Computed values

At the SevenNet-l3i5 (machine-learned potential) level, SnNaCsF6 (No. 156) shows a lowest optical phonon frequency at Γ (imaginary shown as negative) of -29.49 cm⁻¹.